Computed values

crystal & symmetry & theory & result \\
\hline
CuNi$_2$Zr$_2$ & P4/mbm, #127 & r2SCAN & formation energy -0.33 eV per atom \\
half-Heusler SnIrTi & - & r2SCAN & mean Bader charge (Ti) 1.50 e; mean Bader charge (Ir) -1.89 e; mean Bader charge (Sn) 0.38 e \\
PbCmV$_2$O$_8$ & I-4m2, #119 & r2SCAN & formation energy with spin-orbit coupling -2.489 eV/atom \\
Cs2LiY(BH4)6 & Fm-3 & r2SCAN & electrons per atom (filled shells, Cs 5p) 6.0; band centre from the valence band top (filled shells, Cs 5p) -5.81 eV; electrons per atom (filled shells, Y 4d) 1.6; band centre from the valence band top (filled shells, Y 4d) -2.53 eV; electrons per atom (filled shells, B 2p) 2.8; band centre from the valence band top (filled shells, B 2p) -1.24 eV \\